Crystal, Space group, Theory, Result
ordered Sr1.5Ca3.5Pt2, C2/m, DFT-r2SCAN, Drude plasma energy ħΩ_p 1.93 eV; root mean square (RMS) electron velocity on the Fermi surface 2.61 ×10⁵ m/s; product of resistivity and mean free path 37.7 ×10⁻¹⁶ Ω m²; lowest Drude plasma frequency 1.70 eV; largest principal plasma frequency 2.05 eV; ρ × λ (best axis) 33.7 ×10⁻¹⁶ Ω m²
Er4Rh7Ge6, Im-3m, DFT-r2SCAN, Drude plasma energy ħΩ_p 2.80 eV; root mean square (RMS) electron velocity on the Fermi surface 3.19 ×10⁵ m/s; product of resistivity and mean free path 21.8 ×10⁻¹⁶ Ω m²
Sc3Ru3As2P, P-62m, DFT-r2SCAN, Drude plasma energy ħΩ_p 3.96 eV; root mean square (RMS) electron velocity on the Fermi surface 5.63 ×10⁵ m/s; product of resistivity and mean free path 18.4 ×10⁻¹⁶ Ω m²; lowest Drude plasma frequency 1.33 eV; largest principal plasma frequency 6.59 eV; ρ × λ (best axis) 6.84 ×10⁻¹⁶ Ω m²
HfCo4B4, P4_2/n, DFT-r2SCAN, Drude plasma energy ħΩ_p 1.20 eV; root mean square (RMS) electron velocity on the Fermi surface 1.68 ×10⁵ m/s; product of resistivity and mean free path 64.1 ×10⁻¹⁶ Ω m²; lowest Drude plasma frequency 1.04 eV; largest principal plasma frequency 1.27 eV; ρ × λ (best axis) 58.4 ×10⁻¹⁶ Ω m²
Sc2Pt2Au, P4/mbm, DFT-r2SCAN, Drude plasma energy ħΩ_p 4.56 eV; root mean square (RMS) electron velocity on the Fermi surface 4.87 ×10⁵ m/s; product of resistivity and mean free path 13.1 ×10⁻¹⁶ Ω m²; lowest Drude plasma frequency 4.17 eV; largest principal plasma frequency 5.24 eV; ρ × λ (best axis) 10.6 ×10⁻¹⁶ Ω m²
ScZrFeCo, F-43m, DFT-r2SCAN, Drude plasma energy ħΩ_p 3.48 eV; root mean square (RMS) electron velocity on the Fermi surface 4.69 ×10⁵ m/s; product of resistivity and mean free path 19.9 ×10⁻¹⁶ Ω m²
Ba4PtAs, I4/mcm, DFT-r2SCAN, Drude plasma energy ħΩ_p 1.83 eV; root mean square (RMS) electron velocity on the Fermi surface 2.94 ×10⁵ m/s; product of resistivity and mean free path 51.1 ×10⁻¹⁶ Ω m²; lowest Drude plasma frequency 1.34 eV; largest principal plasma frequency 2.03 eV; ρ × λ (best axis) 43.4 ×10⁻¹⁶ Ω m²
YSc2Mg3, P4/mmm, DFT-r2SCAN, Drude plasma energy ħΩ_p 3.43 eV; root mean square (RMS) electron velocity on the Fermi surface 3.39 ×10⁵ m/s; product of resistivity and mean free path 15.6 ×10⁻¹⁶ Ω m²; lowest Drude plasma frequency 3.21 eV; largest principal plasma frequency 3.53 eV; ρ × λ (best axis) 15.0 ×10⁻¹⁶ Ω m²
Sc2CoSn2, C2/m, DFT-r2SCAN, Drude plasma energy ħΩ_p 1.89 eV; root mean square (RMS) electron velocity on the Fermi surface 2.55 ×10⁵ m/s; product of resistivity and mean free path 38.9 ×10⁻¹⁶ Ω m²; lowest Drude plasma frequency 1.36 eV; largest principal plasma frequency 2.52 eV; ρ × λ (best axis) 23.2 ×10⁻¹⁶ Ω m²
MgNiPtIn, F-43m, DFT-r2SCAN, Drude plasma energy ħΩ_p 6.76 eV; root mean square (RMS) electron velocity on the Fermi surface 7.56 ×10⁵ m/s; product of resistivity and mean free path 8.35 ×10⁻¹⁶ Ω m²
FePd6Pt2, P4_2/mnm, DFT-r2SCAN, Drude plasma energy ħΩ_p 5.01 eV; root mean square (RMS) electron velocity on the Fermi surface 4.42 ×10⁵ m/s; product of resistivity and mean free path 10.8 ×10⁻¹⁶ Ω m²; lowest Drude plasma frequency 4.86 eV; largest principal plasma frequency 5.09 eV; ρ × λ (best axis) 10.4 ×10⁻¹⁶ Ω m²
ScZrZn2, Cmcm, DFT-r2SCAN, Drude plasma energy ħΩ_p 2.75 eV; root mean square (RMS) electron velocity on the Fermi surface 2.94 ×10⁵ m/s; product of resistivity and mean free path 21.6 ×10⁻¹⁶ Ω m²; lowest Drude plasma frequency 2.51 eV; largest principal plasma frequency 3.01 eV; ρ × λ (best axis) 17.5 ×10⁻¹⁶ Ω m²
Y4Al, I4/m, DFT-r2SCAN, Drude plasma energy ħΩ_p 1.96 eV; root mean square (RMS) electron velocity on the Fermi surface 2.39 ×10⁵ m/s; product of resistivity and mean free path 32.8 ×10⁻¹⁶ Ω m²; lowest Drude plasma frequency 1.64 eV; largest principal plasma frequency 2.48 eV; ρ × λ (best axis) 21.0 ×10⁻¹⁶ Ω m²
CaAuSn, Pnma, DFT-r2SCAN, Drude plasma energy ħΩ_p 3.04 eV; root mean square (RMS) electron velocity on the Fermi surface 5.42 ×10⁵ m/s; product of resistivity and mean free path 31.6 ×10⁻¹⁶ Ω m²; lowest Drude plasma frequency 2.31 eV; largest principal plasma frequency 3.81 eV; ρ × λ (best axis) 20.3 ×10⁻¹⁶ Ω m²
YHf3Zr2N6, C2/m, DFT-r2SCAN, Drude plasma energy ħΩ_p 5.11 eV; root mean square (RMS) electron velocity on the Fermi surface 6.68 ×10⁵ m/s; product of resistivity and mean free path 13.7 ×10⁻¹⁶ Ω m²; lowest Drude plasma frequency 3.88 eV; largest principal plasma frequency 5.95 eV; ρ × λ (best axis) 10.8 ×10⁻¹⁶ Ω m²
Lu2Fe2O7, Fd-3m, r2SCAN+U, Drude plasma energy ħΩ_p 2.22 eV; root mean square (RMS) electron velocity on the Fermi surface 3.53 ×10⁵ m/s; product of resistivity and mean free path 37.5 ×10⁻¹⁶ Ω m²; transport spin polarization 100 %
Zr5CP3, P63/mcm, DFT-r2SCAN, Drude plasma energy ħΩ_p 2.48 eV; root mean square (RMS) electron velocity on the Fermi surface 2.58 ×10⁵ m/s; product of resistivity and mean free path 24.0 ×10⁻¹⁶ Ω m²; lowest Drude plasma frequency 2.09 eV; largest principal plasma frequency 3.11 eV; ρ × λ (best axis) 16.4 ×10⁻¹⁶ Ω m²
TiFeRuRh, F-43m, DFT-r2SCAN, Drude plasma energy ħΩ_p 3.55 eV; root mean square (RMS) electron velocity on the Fermi surface 5.40 ×10⁵ m/s; product of resistivity and mean free path 21.9 ×10⁻¹⁶ Ω m²; transport spin polarization -4 %
Bi2ScIrO8, Cmmm, DFT-r2SCAN, Drude plasma energy ħΩ_p 2.27 eV; root mean square (RMS) electron velocity on the Fermi surface 3.17 ×10⁵ m/s; product of resistivity and mean free path 31.9 ×10⁻¹⁶ Ω m²; lowest Drude plasma frequency 1.27 eV; largest principal plasma frequency 3.11 eV; ρ × λ (best axis) 17.9 ×10⁻¹⁶ Ω m²
La2In3Ga, Pmm2, DFT-r2SCAN, Drude plasma energy ħΩ_p 3.44 eV; root mean square (RMS) electron velocity on the Fermi surface 5.28 ×10⁵ m/s; product of resistivity and mean free path 22.9 ×10⁻¹⁶ Ω m²; lowest Drude plasma frequency 2.88 eV; largest principal plasma frequency 3.90 eV; ρ × λ (best axis) 18.1 ×10⁻¹⁶ Ω m²
Cr5NiIr6, Immm, DFT-r2SCAN, Drude plasma energy ħΩ_p 3.18 eV; root mean square (RMS) electron velocity on the Fermi surface 2.53 ×10⁵ m/s; product of resistivity and mean free path 13.8 ×10⁻¹⁶ Ω m²; lowest Drude plasma frequency 2.64 eV; largest principal plasma frequency 3.81 eV; ρ × λ (best axis) 9.93 ×10⁻¹⁶ Ω m²
Ca3CuGa3Sn2, P-62m, DFT-r2SCAN, Drude plasma energy ħΩ_p 3.39 eV; root mean square (RMS) electron velocity on the Fermi surface 6.55 ×10⁵ m/s; product of resistivity and mean free path 29.9 ×10⁻¹⁶ Ω m²; lowest Drude plasma frequency 3.22 eV; largest principal plasma frequency 3.70 eV; ρ × λ (best axis) 22.9 ×10⁻¹⁶ Ω m²
LaIrBr, P-3m1, r2SCAN+rVV10, Drude plasma energy ħΩ_p 1.07 eV; root mean square (RMS) electron velocity on the Fermi surface 2.25 ×10⁵ m/s; product of resistivity and mean free path 109 ×10⁻¹⁶ Ω m²; lowest Drude plasma frequency 0.47 eV; largest principal plasma frequency 1.27 eV; ρ × λ (best axis) 76.9 ×10⁻¹⁶ Ω m²
YHfB4, P6/mmm, DFT-r2SCAN, Drude plasma energy ħΩ_p 5.42 eV; root mean square (RMS) electron velocity on the Fermi surface 7.63 ×10⁵ m/s; product of resistivity and mean free path 13.0 ×10⁻¹⁶ Ω m²; lowest Drude plasma frequency 5.05 eV; largest principal plasma frequency 5.60 eV; ρ × λ (best axis) 12.2 ×10⁻¹⁶ Ω m²